First-principles data

GaBr2I (C2/m) by r2SCAN+rVV10 => formation energy -0.51 eV per atom
BaSeWO6 (P3, trigonal) by DFT-r2SCAN => formation energy -2.13 eV per atom
Hf2BSe (P63/mmc) by SCAN+rVV10 (remark: doubtful: it includes the strain energy of another functional's geometry) => formation energy -1.14 eV per atom
HfZrS4 (P2/m) by HSE06+D3(BJ) => formation energy -1.87 eV per atom
Sc2Zr2BiSb (I4mm, tetragonal) by PET-OMat-S (machine-learned potential) => formation energy -0.60 eV per atom
Ti3VC2N2 (P4mm) by DFT-r2SCAN => formation energy -1.39 eV per atom
ZnAl2B6 (P6/mmm, hexagonal) by optB86b-vdW => formation energy 0.04 eV per atom
CuCNS (P6_3mc, hexagonal) by DFT (LDA) (remark: doubtful: it includes the strain energy of another functional's geometry) => formation energy 0.10 eV per atom
CoCu2In2 (P3m1, trigonal) by PET-OMat-S (machine-learned potential) => formation energy 0.10 eV per atom
TiWB (Cmcm, orthorhombic) by r2SCAN+SOC => formation energy -0.61 eV per atom
Na3LiO2 (P-4m2) by DFT-HSE06 => formation energy -1.31 eV per atom
CuGaGe (F-43m, cubic) by rSCAN => formation energy 0.03 eV per atom